formula & symmetry & system & functional & remark & formation enthalpy [eV] \\
\hline
tetragonal Mo2Si & No. 140 & neutral Mo vacancy, 24-atom simulation cell, Si-rich chemical potentials & DFT-HSE06 & doubtful: it includes the strain energy of another functional's geometry & 1.73 \\
tetragonal Sr2MgZn4Si3 & No. 115 & neutral interstitial N, 30-atom supercell, elemental reference states & PET-MAD-S 1.6 (machine-learned potential) & - & -0.38 \\
tetragonal Zr2Pd9Ge & No. 123 & neutral Zr antisite on the Pd site (site 4 of 4), 24-atom supercell, elemental reference states & DFT-HSE06 & doubtful: it includes the strain energy of another functional's geometry & 0.50 \\
tetragonal Zn3Al & No. 123 & neutral Al vacancy, 32-atom simulation cell, Al-rich chemical potentials & DFT-HSE06 & doubtful: it includes the strain energy of another functional's geometry & 0.18 \\
orthorhombic K6O2ClBr & No. 65 & neutral interstitial Li, 30-atom supercell, elemental reference states & vdW-DF-cx & - & 0.70 \\
LaCr6S8 & R-3 & neutral Cr vacancy, 30-atom cell, from the pure elements & DFT-r2SCAN & doubtful: it includes the strain energy of another functional's geometry & -0.90 \\
monoclinic Ca2AgGa5 & No. 11 & neutral Ag vacancy, 32-atom supercell, elemental reference states & PET-OMat-S (machine-learned potential) & - & 0.76 \\
GeSi13 & C2 & neutral Ge-on-Si antisite (site 2 of 7), 56-atom cell, Ge-rich & DFT-PBEsol & - & 0.04 \\
Y3RhPd2In2Sn & Cm & neutral Sn-on-In antisite, 27-atom cell, from the pure elements & DFT (LDA) & doubtful: it includes the strain energy of another functional's geometry & -0.51 \\
tetragonal HfTa5C6 & No. 123 & neutral C vacancy (site 4 of 4), 48-atom supercell, elemental reference states & PET-MAD-S 1.6 (machine-learned potential) & - & 0.58 \\
tetragonal LiAg2NbSe4 & No. 111 & neutral Nb vacancy, 32-atom supercell, elemental reference states & DFT-HSE06 & doubtful: it includes the strain energy of another functional's geometry & 5.66 \\
tetragonal Ba2MgCu2 & No. 127 & neutral Cu vacancy, 40-atom supercell, elemental reference states & r2SCAN+SOC & doubtful: it includes the strain energy of another functional's geometry & -0.34 \\
InGa5P3As3 & Pmm2 & neutral P vacancy (next to 3 Ga and 1 In), 24-atom cell, from the pure elements & DFT (LDA) & doubtful: it includes the strain energy of another functional's geometry & 3.05 \\
YPtAu2 & I-4m2 & neutral Pt-on-Y antisite, 36-atom cell, from the pure elements & r2SCAN+SOC & doubtful: it includes the strain energy of another functional's geometry & 3.46 \\
La5IrGa2 & Pbam & neutral La vacancy (next to 1 Ir), 32-atom cell, from the pure elements & r2SCAN+D3(BJ) & - & 2.89 \\
tetragonal YCuIn5 & No. 123 & neutral Cu antisite on the In site (12-fold site), 28-atom supercell, elemental reference states & DFT-PBEsol & doubtful & 0.61 \\
tetragonal Sr2Pd4Ga3Al & No. 115 & neutral Pd antisite on the Ga site (4-fold site), 40-atom supercell, elemental reference states & r2SCAN+SOC & - & 0.41 \\
monoclinic La3Pt7Ag2 & No. 12 & neutral Pt vacancy (7-fold site), 36-atom supercell, elemental reference states & DFT-PBEsol & - & 2.12 \\
orthorhombic Au8CuIn2 & No. 71 & neutral interstitial Cu, 33-atom supercell, elemental reference states & r2SCAN+SOC & doubtful: it includes the strain energy of another functional's geometry & 0.23 \\
Mg2Cd3Se2Te3 & Imm2 & neutral Cd vacancy (site 1 of 3), 30-atom cell, from the pure elements & AM05 & doubtful: it includes the strain energy of another functional's geometry & 3.04 \\
Hf3Ti7Ga3Sb3 & P-62m & neutral Sb vacancy, 32-atom cell, from the pure elements & r2SCAN+SOC & doubtful: it includes the strain energy of another functional's geometry & 3.93 \\
In6NPAs4 & Pm & neutral As interstitial, 24-atom cell, from the pure elements & DFT-r2SCAN & - & 1.24 \\
trigonal Ag5Pb2O6 & No. 162 & neutral interstitial O, 39-atom supercell, elemental reference states & DFT-HSE06 & doubtful: it includes the strain energy of another functional's geometry & 1.43 \\
tetragonal Sr2Cu4GaSn3 & No. 115 & neutral Cu vacancy (site 1 of 3), 30-atom supercell, elemental reference states & r2SCAN+SOC & - & 0.53 \\